Calculated properties

Q: What does r2SCAN give for Y-doped, O-deficient Pca2_1 Hf0.5Zr0.5O2 with Y on 6.25% of cation sites and O vacancies on 1.56% (charge-compensating) plus 3.12% (uncompensated) of the O sites (zero stress, single Hf15Zr15Y2O61 SQS cell, homogeneous polarization switching with polar and spacer layers interchanged) (remark: not checked against measurements; an electronic state is unsure)?
A: The energy of the polarization-reversed state with respect to the starting state, for a fixed dopant arrangement is 19.1 meV per formula unit and the spontaneous polarisation along c, taken as half the switched charge is 42.9 μC/cm².

Task: estimate the transition-state theory on optB88-vdW//r²SCAN+rVV10 result for acetic acid adsorbed on a-Al2O3 (7.2 OH/nm²) (1.11 nm² surface unit cell) (remark: not checked against measurements; includes a surface proton's move; one patch of a glass that a learned potential made; the slab has a lower form).
Answer: Arrhenius activation energy of molecular desorption at 250 °C 1.36 eV, log10(k_des/s⁻¹) for molecular desorption at 150 °C 2.2, log10(k_des/s⁻¹) for molecular desorption at 250 °C 5.3, log10(k_des/s⁻¹) for molecular desorption at 350 °C 7.4 and log10(k_des/s⁻¹) for molecular desorption at 450 °C 8.9

Q: What does DLPNO-CCSD(T)/CBS//B3LYP-D4 plus ωB97M-V/SMD solvation give for Si-H cleavage by H2O(l) in SiH(SiH3)2-H (cluster model for Si) (no further explicit waters, etchant at 1 mol/L, direct path with no adduct) (remark: this method missed its lab check)?
A: The Gibbs free energy of association of the separated reactants into the reactant complex at 25 °C is 11.1 kJ mol⁻¹, the Gibbs energy of the activated complex minus that of the isolated reactants at 25 °C (Si–O formation and Si–H rupture with transfer of hydrogen) is 192.8 kJ mol⁻¹ and the G(product complex) − G(separated reactants) at 25 °C is -27.2 kJ mol⁻¹.

Q: What does LAK on r²SCAN geometries give for an H atom (neighbours Zn at 1.63 Å (which has 3 O), In at 2.09 Å (5 O); nearest O at 2.24 and 2.50 Å; H at 1.94 Å) with the most spin in its sphere at an O vacancy holding two H (charge +1; as two H on metals; the missing O was bonded to 1 In, 1 Ga and 1 Zn; nearest metals Zn at 1.7 Å, Ga at 2.0 Å, In at 2.3 Å, Ga at 2.8 Å and Zn at 3.6 Å) in amorphous In-Ga-Zn-O (In:Ga:Zn = 2:1:1) (remark: a learned potential made the glass; the structure isn't a minimum in HSE06; this form is never the stable one in HSE06)?
A: The s-orbital spin population in the atom's PAW sphere is 0.166 electrons.

Q: What does LAK give for AlTi4N3 (space group P6_3/mmc) (at the r2SCAN equilibrium geometry)?
A: The (ρ₀λ)_a, constant mean free path is 51.9 ×10⁻¹⁶ Ω m², the c-axis ρ₀λ figure of merit in the constant-mean-free-path approximation is 47.2 ×10⁻¹⁶ Ω m² and the product of bulk resistivity and electron mean free path ρ0λ (constant λ, conductivity averaged over directions) is 50.2 ×10⁻¹⁶ Ω m².

Q: What does HSE06 on r²SCAN geometries give for an O atom (bonded to 1 In and 2 Zn; 3.41 Å from the defect) at an O vacancy holding one H (charge -1; as H on metal; the missing O was bonded to 1 In, 1 Ga and 2 Zn; nearest metals Ga at 1.9 Å, Zn at 2.4 Å, Zn at 2.5 Å, In at 2.9 Å and Ga at 3.4 Å) in a-InGaZnO4 obtained at a quenching rate of 270 K ps⁻¹ (remark: such values missed their lab check; a learned potential made the glass; it may ionize in a larger cell; metals trap two of the electrons, and in HSE06 such forms are almost never as stable as charge +1)?
A: The nuclear quadrupole coupling constant C_Q of ¹⁷O is 4.93 MHz.

Q: What does RPBE//rev-vdW-DF2 give for Ta(NH3)I* → Ta(NH3)* + I* on the N-terminated ε-TaN(10-11) surface (remark: this method puts whole depositions too far uphill)?
A: The surface reaction energy ΔE, each adsorbate in its own cell is 0.07 eV.

Q: What does ωB97M-V//ωB97X-D3(BJ) give for the gas-phase dissociative ionization e⁻ + AlH(OSiMe3) → Al(OSiMe3) + H⁺ + 2 e⁻ (remark: not checked against measurements)?
A: The thermochemical reaction threshold ΔE(0 K) is 14.74 eV.

Task: estimate the CCSD(T)//ωB97X-D3(BJ) result for the gas-phase reaction between WO2Cl2 and N2H4 yielding the addition product WO(NH2NH)(OH)Cl2 (remark: not checked against measurements; its basis overbinds saddles with such heavy atoms, so the barrier is probably too low).
Answer: H(TS) − H(separated reactants) at 298 K on the singlet (S = 0) surface 39.8 kJ mol⁻¹

Task: estimate the r²SCAN+rVV10 result for a neutral Si atom on P's site in mixed-dimer (2×4) reconstruction of clean InP(001) (surface cell area 2.77 nm²) (remark: a carrier lies partly on the slab's underside).
Answer: average Si–host bond length in the topmost atomic layer 2.61 Å, ⟨d(Si–host)⟩ for Si in atomic layer 3 2.60 Å, mean length of the Si atom's bonds to the host (in the fifth atomic layer) 2.56 Å and mean length of the Si atom's bonds to the host (in the seventh atomic layer) 2.54 Å

Q: What does ωB97X-D3(BJ) give for gaseous RuOCl4⁺ (doublet, rearranged, cation of: tetrachlorooxoruthenium)?
A: The ruthenium–oxygen distance is 1.602 Å and the distance between the closest pair of ruthenium and chlorine atoms is 2.165 Å.

Q: What does binary-encounter-Bethe (BEB) theory on Hartree-Fock orbitals with an ωB97M-V threshold give for gaseous Ti(allyl)Cl3 (name: (allyl)trichlorotitanium) (remark: not checked against measurements; Hartree-Fock's electronic state may differ from DFT's)?
A: The electron-impact total ionization cross section (TICS) at 10 eV is 0.103 Å², the electron-impact total ionization cross section (TICS) at 12 eV is 0.403 Å², the electron-impact total ionization cross section (TICS) at 15 eV is 2.20 Å², the electron-impact total ionization cross section (TICS) at 20 eV is 6.58 Å², the electron-impact total ionization cross section (TICS) at 30 eV is 12.7 Å² and the electron-impact total ionization cross section (TICS) at 50 eV is 17.8 Å².

Task: estimate the HSE06 result for PtAg3 (space group Pm-3m) (remark: not checked against measurements).
Answer: resistivity–mean free path product, constant-λ approximation 10.6 ×10⁻¹⁶ Ω m²

Q: What does r2SCAN give for a Zn atom (neighbours O at 1.94, 1.96, 1.97 and 1.99 Å; nearest metal In at 3.07 Å; 2.01 Å from the defect) at an O vacancy (charge +2; the missing O was bonded to 1 Ga and 2 Zn; nearest metals Zn at 2.0 Å, Ga at 2.1 Å, Zn at 2.3 Å, In at 3.5 Å and Ga at 3.6 Å) in amorphous In-Ga-Zn-O (In:Ga:Zn = 4:2:3) (remark: not checked against measurements; a learned potential made the glass; without the cell's charged background, about 0.2 eV higher per unit of positive charge; with the core hole its sign may differ)?
A: The initial-state Zn 1s core-level binding energy shift relative to the Zn average in the defect-free film is 0.18 eV and the initial-state Zn 1s core-level binding energy shift relative to the same atom in the defect-free structure is 1.04 eV.

Task: estimate the optB88-vdW//rev-vdW-DF2 result for HCOOH(a) → HCOO(a) + H(a) on the Mo(110) surface with a preadsorbed chlorine density of 8.9 atoms/nm² (1.12 nm² surface supercell) (remark: the same calculation in rev-vdW-DF2 missed its lab check on clean surfaces' barriers; the layer rearranges into a higher form than its reference, and a lower one may exist).
Answer: forward activation barrier from the adsorbed reactant 0.58 eV and transition-state energy relative to the separately adsorbed products 0.75 eV

Task: estimate the r²SCAN+rVV10 result for tetragonal P42/nmc HfO2 with Ba substituting 3.12% of the cation sites and charge-compensating vacancies on 1.56% of the O sites (film constrained in plane to the (001) net of the polar phase, biaxially strained by +1%, own lowest-energy orientation, alloy modeled by one Hf31BaO63 SQS) (remark: the tetragonal cell is distorted, and is tetragonal only on average).
Answer: average Born effective charge of Ba 2.81 e, average Born effective charge of Hf 5.19 e and average Born effective charge of O -2.60 e